Calculations on Tl₈Ru₈O₂₇ in C2 with r2SCAN+U yield a K_0 of 167 GPa.
Calculations on K₂Mo₆Se₃S₃ in P3̄ with DFT-PBEsol yield a formation energy from the elements of -0.8 eV/atom.
With DFT-HSE06, we obtain for NaBaHfSbO₆ in F4̄3m a net spin moment of 0.0 μ_B/atom.
Calculations on InTa₇Mo₂N₁₀ in P6̄m2 with r2SCAN+rVV10 yield a volume per atom of 11 Å³ per atom.
Calculations on GeSbAsTe₅ in Pnma with r2SCAN+rVV10 yield a net spin moment of 0.0 μ_B/atom.
With DFT-r2SCAN, we obtain for the (601̄) surface plane of Sc₂Ga₄O₉ in C2/m a surface formation energy of 1.0 J/m2.
Calculations on KLuCu₃Ni₃(P₂O₇)₄ in P2 with r2SCAN+U yield a formation energy from the elements of -2.2 eV/atom.
Calculations on the (213̄0) surface plane of Be₄TeO₇ in P6₃mc with DFT-r2SCAN yield an ionisation energy of 7.2 eV.
Calculations on Cs₂PdSb₂ in Cmcm with DFT-HSE06 yield a theoretical band gap of 1.2 eV.
Calculations on TmMnFe₅Sn₆ in Cmm2 with DFT-r2SCAN (remark: 4f moments left out) yield a largest site-resolved magnetic moment of 3.44 μ_B, a saturation magnetization of 0.00 T, an absolute DOS spin polarization at E_F of 0.00 % and an energy change from FM to the most stable non-FM ordering of -15 meV per magnetic atom.
Calculations on MgTiPt₆ in Fm3̄m with DFT-r2SCAN yield a volume per atom of 15 Å³ per atom.
In the lab, BaY2O4 (orthorhombic, Pnma) shows a Young's modulus of 108 GPa. With DFT-r2SCAN, we obtain for BaY₂O₄ (barium yttrium oxide) in P2/m an elastic shear modulus of 51 GPa and a Young's modulus (Y) of 130 GPa.
Experiment gives La2O3 (C-form, Ia-3) an optical gap of 5.6 eV (film, onset of strong absorption, UV absorption edge). Calculations on La₂O₃ (lanthanum sesquioxide) in P2₁/m with DFT-HSE06 yield a theoretical direct band gap of 4.96 eV.
Calculations on Cu₅AuGe₅BO₁₈ in P1 with r2SCANh yield a formation energy from the elements of -1.4 eV/atom.
Calculations on Co₅SiB₂ in I4/mcm with DFT-r2SCAN (remark: the magnetic order is undecided) yield a net spin moment of 0.7 μ_B/atom.
With DFT-r2SCAN, we obtain for Ti₂TaAl₂C₂ in R3̄m a net spin moment of 0.0 μ_B/atom.
With r2SCAN+rVV10, we obtain for the (001) surface plane of Mg₂CoN₂ in Cmme a surface formation energy of 1.0 J/m2.
Calculations on Ta₃Fe₂Ru₂ in I4/mmm with DFT-r2SCAN (remark: the magnetic order is undecided) yield a largest site-resolved magnetic moment of 2.34 μ_B, a saturation magnetization of 0.41 T, an absolute DOS spin polarization at E_F of 27 % and an energy change from FM to the most stable non-FM ordering of 2 meV per magnetic atom.
With r2SCAN+U+rVV10, we obtain for CuFe₃(PO₄)₄ in Pm a formation energy from the elements of -2.0 eV/atom.
With r2SCAN+rVV10, we obtain for RaTiN₂ in P2₁/c a crystallographic density D_x of 6.76 g/cc, an energy relative to competing phases of -114 meV per atom and a cohesive energy E_c of 5.51 eV/atom.
Calculations on TiTaTe₄ in P2/m with r2SCAN+rVV10 yield a crystallographic density D_x of 7.46 g/cc, an energy relative to competing phases of 16 meV per atom, a cohesive energy E_c of 4.49 eV/atom and a N(E_F) of 0.54 per eV per atom.
With DFT-r2SCAN, we obtain for HgCdSi₂As₄ in I4̄ a volume per atom of 24 Å³ per atom.
Calculations on the (001) surface plane of Li₁₁Ti₂₄N₃₆ in P2/m with DFT-r2SCAN yield a vacuum work function of 4.8 eV.
Calculations on the (101̄7) surface plane of Zr₂CO in R3̄m with DFT-r2SCAN yield a vacuum work function of 3.0 eV.
Calculations on PbHo₂Te₄ in Pnma with DFT-r2SCAN yield a volume per atom of 34 Å³ per atom.
Calculations on CaAg₂Sn₂Cl₈ in Pnn2 with r2SCAN+rVV10 yield a volume per atom of 27 Å³ per atom.
Calculations on Sr₂HfGeO₆ in I4₁/amd with DFT-PBEsol yield a formation energy from the elements of -2.9 eV/atom.
With DFT-r2SCAN, we obtain for the (11-1) surface of Mg18Cd5SnTe24 in P2 a surface formation energy of 0.4 J/m2.
Calculations on RaMgGe in P4/nmm with DFT-r2SCAN yield a crystallographic density D_x of 5.86 g/cc, an energy relative to competing phases of -106 meV per atom, a cohesive energy E_c of 2.89 eV/atom and a N(E_F) of 0.08 per eV per atom.
With DFT-r2SCAN, we obtain for the (311̄) surface plane of Ba₂Cu₂ThSe₅ in C2/m a surface formation energy of 0.4 J/m2.
Calculations on CuZn₂BS₄ in I4̄2m with DFT-HSE06 yield a volume per atom of 17 Å³ per atom.
Calculations on B₃CN₃ in Cc with DFT-r2SCAN yield a volume per atom of 9 Å³ per atom.